Crystal	System	Functional	Remark	In 1s binding energy shift without final-state effects, relative to the In average in the defect-free film [eV]	In 1s BE shift (initial state only, same atom, defective minus pristine) [eV]
InGaZnO₄ with an amorphous structure	In atom (bonded to 5 O; 3.13 Å from the defect) at interstitial H (charge -1; as H on metal; nearest metals Ga at 1.8 Å, In at 1.9 Å, Ga at 2.7 Å, Zn at 3.0 Å and In at 3.1 Å)	r2SCAN meta-GGA	not checked against measurements; a learned potential made the glass; usually not the lowest form at this charge; without the cell's charged background, about 0.2 eV higher per unit of positive charge; with the core hole its sign may differ	0.62	-0.03